{"formula": "In5GaAs5Sb", "sg": "Cm", "case": "neutral Li interstitial defect, vs. pure elements, 36 atoms/cell", "xc": "r2SCAN", "remark": "doubtful", "formation energy E_f [eV]": -0.23}
{"formula": "V2Pd9Ni", "sg": "P4/mmm", "case": "Au atom occupying a Pd lattice site (site 2 of 4), 1/36 substitution", "xc": "PBEsol", "N(E) within ~0.4 eV of E_F [states/eV per atom]": 1.195, "spin polarization P close to the Fermi level [%]": 27.25, "total spin magnetic moment of the cell [Bohr magnetons]": 1.586, "max. atomic spin moment m_s [Bohr magnetons]": 0.534}
{"formula": "Ti6FeCo", "sg": "C2/m", "xc": "r2SCAN", "calculated energy gap [eV]": 0.00}
{"formula": "La2AlSi2", "sg": "P4/mbm", "case": "neutral La-on-Al antisite, vs. pure elements, 30 atoms/cell", "xc": "PBEsol", "formation energy E_f [eV]": 0.88}
{"formula": "YMn2PN", "sg": "Cmcm", "case": "(100) surface, 5.4 Å film", "xc": "HSE06", "remark": "doubtful: it includes the strain energy of another functional's geometry", "specific surface energy [J/m^2]": 1.46}
{"formula": "tantalum ditelluride", "sg": "P-6m2", "case": "two-dimensional crystal, 4 ML", "xc": "r2SCAN+D3(BJ)", "average distance from each atom to its closest neighbor [angstrom]": 2.792, "thickness d from the bottommost to the topmost atom [angstrom]": 24.41, "average layer spacing d_avg [angstrom]": 6.927}
{"formula": "Ag2Cu7", "sg": "I4/mmm", "case": "(001) face, t_film = 15.2 Å", "xc": "PBEsol", "specific surface energy [J/m^2]": 1.09}
{"formula": "chalcopyrite silver aluminium telluride", "case": "Ge atom occupying a Te lattice site, 1/16 substitution", "xc": "SCAN+rVV10", "remark": "doubtful: it includes the strain energy of another functional's geometry", "ΔE_sub [eV]": 2.07}